Simulation summary

At the r2SCAN level, an O atom (bonded to 2 In and 1 Ga; 2.93 Å from the defect) at an O vacancy holding one H (charge -1; as H on metal; the missing O was bonded to 2 In and 1 Zn; nearest metals Zn at 1.7 Å, In at 1.7 Å, In at 2.3 Å, Zn at 3.2 Å and In at 3.3 Å) in low-density amorphous structure of InGaZnO4 at 5.53 grams per cubic centimetre (remark: not checked against measurements; a learned potential made the glass; metals trap two of the electrons, and in HSE06 such forms are almost never as stable as charge +1; without the cell's charged background, about 0.2 eV higher per unit of positive charge; with the core hole its sign may differ) shows an initial-state O 1s binding-energy shift (relative to its element's mean in the defect-free film) of -0.01 eV and an initial-state O 1s binding-energy shift (relative to the same atom without the defect) of -0.01 eV.